Simulation summary

r2SCAN + Boltzmann transport with a constant relaxation time run on Hf3Al3C5 (space group P6_3/mmc), geometry optimized at the r²SCAN level (remark: this method missed its lab check on Hall coefficients for a constant mean free path; so anisotropic that a polycrystal's value can lie far from the mean; numerically unsure, as it hardly conducts in one direction) finished: ordinary weak-field Hall coefficient at 295 K (negative if electron-like) (field along a) = -6.27 ×10⁻¹⁰ m³/C, ordinary weak-field Hall coefficient at 295 K (negative if electron-like) (field along c) = -5.17 ×10⁻¹⁰ m³/C, ordinary weak-field Hall coefficient at 295 K (negative if electron-like) (averaged over directions) = -5.90 ×10⁻¹⁰ m³/C
r2SCAN-D4//ωB97X-D3(BJ) run on gas-phase ion-pair formation e⁻ + SnCl4(py) → SnCl3(py)⁺ + Cl⁻ + e⁻, py: pyridine (remark: not checked against measurements) finished: thermochemical threshold energy at 0 K = 6.26 eV
r2SCAN on r2SCAN+rVV10 geometries run on bare amorphous InGaZnO4, F atom (in ClF2; bonded to Cl) of reacted ClF3 (split into ClF2 (on In and O) and F (on Zn)), coverage 0.86 per nm² (remark: one small patch, and a learned potential made the glass; other products may be lower; less sure, as electrons probably drifted into a level that the hole pulls down) finished: Bader charge of F (with the core hole, counting its charge) = 0.10 e, adsorbate's gain of Bader electrons with the core hole (which overstates the charge transfer) = 0.42
r2SCAN ΔSCF run on quartz (silicon(IV) oxide) (space group P3_221), hydrogen at an interstitial site adjacent to a silicon vacancy (H_{i}–V_{Si}), charge -3, atom: Si with 5 O at 1.63 to 1.84 Å, 1.8 Å from the defect (remark: such values missed their lab check; an unsure alignment; the frozen core may make Si's shifts 10 to 20% too large) finished: core-level Si 2p binding-energy shift (relative to the perfect crystal) = -2.11 eV, initial-state part of the Si 2p shift (relative to the perfect crystal) = -1.91 eV
B3LYP-D4/C-PCM with no outer waters run on aqueous-phase [As(C2H4NO2)(OH)5]−, octahedral, singlet, ligand bound by 1 amine N; ligand, in any protonation state: glycinate finished: highest harmonic wavenumber = 3789 cm-1
r2SCAN-D4//ωB97X-D3(BJ) run on loss of O⁻ from FNO on gas-phase electron attachment to leave neutral NF (remark: not checked against measurements) finished: thermochemical threshold energy at 0 K = 4.26 eV
a collision-limit estimate on ωB97M-V//PBE0-D3(BJ) run on gas-phase reaction [Cd(NEt2)2]2 → 2 Cd(NEt2)2 (remark: not checked against measurements) finished: log10 of an upper bound on the high-pressure rate constant in s⁻¹ (200 °C) = 5.3, log10 of an upper bound on the high-pressure rate constant in s⁻¹ (300 °C) = 8.0, log10 of an upper bound on the high-pressure rate constant in s⁻¹ (400 °C) = 9.9
r2SCAN+rVV10 run on lone iridium (Ir) atom on free-standing pristine monolayer 1H-WSe2, lattice stretched 2% in both in-plane directions (remark: not checked against measurements; may not be converged) finished: barrier to pass through the sheet from its deepest site = 1.35 eV
PBE0-D3(BJ)//ωB97X-D3(BJ) run on gas-phase dissociative electron attachment e⁻ + (CF3CO)2O → CF3C(O)OCO⁻ (as loosely held pieces) + CF3, parent molecule: trifluoroacetic anhydride (remark: not checked against measurements) finished: thermochemical threshold energy at 0 K = -0.20 eV
binary-encounter-Bethe (BEB) theory on Hartree-Fock orbitals with an ωB97M-V threshold run on gaseous IrCp(PMe3), name: (cyclopentadienyl)(trimethylphosphine)iridium (remark: not checked against measurements; Hartree-Fock's electronic state may differ from DFT's) finished: peak total electron-impact ionization cross section = 30.2 Å², electron energy at the peak of the ionization cross section = 71 eV
HSE06+rVV10 on r2SCAN+rVV10 geometries run on one Zn atom on free-standing monolayer 1H-MoS2 with Nb in place of one Mo (remark: the same calculation in r2SCAN+rVV10 missed its lab check) finished: binding energy (at its deepest site, against the free atom, positive if bound) = 1.07 eV, energy relative to the free atom (at the transition state for passing through) = 3.91 eV, energy relative to an adatom on the pristine sheet (at its deepest site) = -0.86 eV, energy relative to an adatom on the pristine sheet (at the transition state for passing through) = 4.12 eV
PBEsol + Boltzmann transport with a constant mean free path run on A15 Nb3Os (space group Pm-3n), geometry optimized at the r²SCAN level (remark: the same calculation in r2SCAN missed its lab check) finished: apparent carrier density from the size of the mean Hall coefficient at 295 K = 10.4 ×10²² cm⁻³, Hall mobility at 295 K per nm of mean free path = 0.558 cm²/(V s)
r2SCAN + dilute-defect thermodynamics run on Al2La (space group Fd-3m), interstitial Al, in an open site, not as a dumbbell, lowest such form found (remark: not checked against measurements) finished: effective (Arrhenius) formation energy at 300 °C (stoichiometric crystal) = 2.86 eV, effective (Arrhenius) formation energy at 300 °C (0.2 at.% excess Al) = 2.28 eV, effective (Arrhenius) formation energy at 300 °C (0.2 at.% excess La) = 3.56 eV
transition-state theory on PBEsol run on single Ru atom adsorbed at an A-type, square-microfaceted step of Pt(111) (remark: the same calculation in r2SCAN+rVV10 missed its lab check on barriers; the adatom is metastable, as it's lower once it enters or rearranges the surface) finished: rate per path of hopping along the step's foot (25 °C) = 3.3e-05 s⁻¹, rate per path of hopping along the step's foot (100 °C) = 0.095 s⁻¹, rate per path of hopping along the step's foot (250 °C) = 840 s⁻¹, rate per path of hopping along the step's foot (400 °C) = 130000 s⁻¹
r2SCAN run on a-In–Ga–Zn–O with cation ratio In:Ga:Zn = 4:2:3, In atom (bonded to 5 O; 3.95 Å from the defect) at an O vacancy (charge +2; the missing O was bonded to 1 In, 1 Ga and 1 Zn; nearest metals Zn at 2.2 Å, In at 2.2 Å, Ga at 2.3 Å, Zn at 3.3 Å and In at 3.4 Å) (remark: such values missed their lab check, which had only other elements; a learned potential made the glass) finished: quadrupole coupling C_Q of ¹¹⁵In = -198 MHz, field-gradient asymmetry η = 0.55
r2SCAN+rVV10 run on zero-bias junction of w-Al0.67Sc0.33N(0001) with Ti-terminated TiN(111) on both sides, 8 cation planes thick, ordered alloy with zigzag chains of the rarer cation, at +1% biaxial strain, rock-salt TiN strained to fit the film, abrupt single-domain model (remark: this method missed its lab check; includes any change in the interface's bonding) finished: change in the electron barrier on polarization switching (pointing away from the electrode minus toward it) = -1.04 eV, change in the electron barrier on polarization switching (pointing away from the electrode minus toward it, scaled to a thick film) = -0.94 eV, effective screening length = -0.042 Å